Simulation summary

[r2SCAN] Na8(O2)(PO4)2 in P-1: energy of formation = -2.1 eV/atom
[r2SCAN] Hf2Ni in I4/mcm: energy of formation = -0.3 eV/atom
[HSE06] LuSF in R-3m: calculated least direct gap = 4.50 eV, density = 6.73 g/cm³; vs experiment: LuSF (hexagonal β, P63/mmc): density = 6.73 g/cm³ (X-ray density)
[RPBE against the same mixture] SmLu2Pd2 in R-3, compare: mixture: energy in RPBE above the mixture of its competing phases = 39 meV per atom
[r2SCAN] SmRu2B2 in Fddd: volume = 15 Å³/atom
[VASP (PBE, full mesh)] 4 µm thick silicon with 1 × 10¹⁵ cm⁻³ background doping and O–Ge centers: first level above the valence edge = 0.884 eV, last level's depth under the conduction edge = 0.270 eV, log10 of the dark current = -18.9 A/cm²
[BEEF-vdW against the same mixture relaxed again] Ni2RhZn2 in Cmmm, compare: mixture: energy in BEEF-vdW above the mixture of its competing phases = 43 meV per atom
[r2SCAN] ScPO4 in Cmcm, non-spin-polarized: density = 3.29 g/cm³, cohesive energy = 6.23 eV/atom; vs experiment: ScPO4 (pretulite, I41/amd): density = 3.71 g/cm³ (calculated from X-ray cell)
[r2SCAN+rVV10] ScPd2Hg in Fm-3m, (110) surface: surface energy = 1.4 J/m2
[PBEsol] EuPd3 in Pm-3m: energy to lift an f electron into the empty bands, in the Hubbard-I limit = 6.0 eV
[HSE (33% exact exchange) defect energies in mass action] magnesium-doped GaSb with a dopant concentration of 10^18.95 cm⁻³, grown at 600 °C and anion share 0.5: log10 of the holes per cm³ = 18.95, log10 of the compensating charge per cm³ = 13.29, supersaturation = -0.145 eV
[r2SCAN] ScGa5(BO3)6 in C2: net moment = 0.0 μB/atom